DFT results

a-InGaZnO (In:Ga:Zn = 4:2:3), O atom (of a hydroxyl; neighbours Zn at 2.02 Å (which has 3 O), Zn at 2.06 Å (5 O), In at 2.29 Å (5 O); H at 0.978 Å; 0.98 Å from the defect) at interstitial H (charge -1; as a hydroxyl; nearest metals Zn at 2.3 Å, Zn at 2.3 Å, Zn at 2.5 Å, In at 2.7 Å and In at 3.1 Å); HSE06 ΔSCF on r2SCAN geometries (remark: a learned potential made the glass; it may ionize in a larger cell; metals trap two of the electrons, and in HSE06 such forms are almost never as stable as charge +1; without the cell's charged background, about 0.2 eV higher per unit of positive charge); O 1s core-level binding energy shift relative to the O average in the defect-free film 1.35 eV